DFT results

[r2SCAN+rVV10] TaN(001)/Pca2_1-Hf0.5Zr0.5O2(001)/TaN(001) capacitor under short-circuit boundary conditions, 8 cation planes thick, ordered alloy, rock-salt TaN strained to fit the film, abrupt single-domain model, polarization counted from cubic fluorite, at the interface that the polarization points toward (remark: not checked against measurements; the electrode is strained by up to 6.9%): areal density of contacts between oxygen in the film and tantalum in the electrode = 7.6 per nm², min. contact length (film O to electrode Ta) = 2.03 Å, average length of interfacial contacts between O atoms of the film and Ta atoms of the electrode = 2.06 Å, areal density of contacts between zirconium in the film and nitrogen in the electrode = 3.8 per nm², min. contact length (film Zr to electrode N) = 2.27 Å, average length of interfacial contacts between Zr atoms of the film and N atoms of the electrode = 2.37 Å